Calculated properties

rhombohedral HfZr2S3Se3 (R3, no. 146), 2D sheet, 1-layer slab by r2SCAN+D3(BJ) => formation energy -1.64 eV per atom
tetragonal YbFe2Ge2 (I4/mmm, no. 139), point defect Zn(Ge), substituted fraction x = 1/10 by rVV10 (remark: 4f moments left out) => density of states within about 0.4 eV of the Fermi level 0.715 states/eV per atom, spin polarisation near the Fermi level -30.53 %, net spin moment of the cell 16.86 μB, largest spin moment on one atom 1.918 μB
CsCl-type H4NCl (P-43m, no. 215) by r²SCAN => shear modulus (Hill average) 14.78 GPa, Young's modulus (Hill average) 37.50 GPa, elastic constant C11 48.14 GPa, elastic constant C12 16.46 GPa, elastic constant C44 14.11 GPa, Poisson's ratio (Hill average) 0.269
cubic AgCuAl6 (Fm-3m, no. 225), point defect V(Cu)^0, calculated in a cell of 32 atoms by HSE06 (remark: doubtful) => density of states within about 0.4 eV of the Fermi level 0.340 states/eV per atom
monoclinic Ta5In (C2/m, no. 12), point defect Zr(Ta) (site 1 of 3), substituted fraction x = 1/20 by r²SCAN => lattice constant a 4.744 Å, lattice constant b 13.83 Å, lattice constant c 3.415 Å, mean distance from the doped site to its 8 nearest neighbours 2.917 Å, change in volume per atom 1.128 %
PrCrO4 (I41/amd), (100) surface, 3.6 Å film by r²SCAN => net magnetic moment 0.50 μB per atom
rhombohedral Sc7NiCl12 (R-3, no. 148), point defect Ca(Sc) (next to 6 Cl), substituted fraction x = 1/14 by SOGGA11 => net spin moment of the cell 0.998 μB, largest spin moment on one atom 0.501 μB
ScHfN2 (P4/mmm), Ti substituting for Hf, 1 in 8 by r2SCAN+SOC => density of states within about 0.4 eV of the Fermi level 0.229 states/eV per atom